compound & symmetry & functional & rigidity modulus [GPa] & modulus of elasticity [GPa] & measured \\
\hline
germanium dioxide (GeO$_2$) & No. 87 & r²SCAN & 62 & 162 & GeO2 (amorphous, vitreous): Young's modulus = 43.3 GPa (298 K); GeO2 (rutile, P42/mnm): shear modulus = 150.9 GPa (293 K, Hill average of single-crystal elastic constants, ultrasonic pulse) \\